First-principles data

crystal	case	method	net magnetic moment of the simulation cell (spin only) [μB]	highest spin magnetic moment among all atomic sites [μB]
monoclinic gallium sesquisulfide	point defect Hg_{Ga} (site 1 of 2), 1 out of 16	r2SCAN+rVV10	1	0.351